Within r2SCAN, the Ru-C pair (Ru on Cu's site and interstitial C) in Cu (Fm-3m, No. 225) (108-site supercell) (remark: not checked against measurements; only an order of magnitude, with no vibrational entropy) is found to have a log10 of the equilibrium association constant K = [XY]/([X][Y]) in dilute solution at 100 °C (pair and free-solute concentrations per host atom) of 14.7 and a log10 of the equilibrium association constant K = [XY]/([X][Y]) in dilute solution at 400 °C (pair and free-solute concentrations per host atom) of 8.5. The Ti-Ti pair (Ti on Al's site) in Al (Fm-3m, No. 225) (108-site supercell) was studied in r2SCAN (remark: not checked against measurements; only an order of magnitude, with no vibrational entropy), where its log10 of the equilibrium association constant K = [XY]/([X][Y]) in dilute solution at 100 °C (pair and free-solute concentrations per host atom) equals 2.5 and its log10 of the equilibrium association constant K = [XY]/([X][Y]) in dilute solution at 400 °C (pair and free-solute concentrations per host atom) equals 1.7.